DFT-PBEsol gives the (100) surface of Rb2PdN2O4Cl2 (space group Cmce) (7.6 Å film) an ionization potential of 5.1 eV.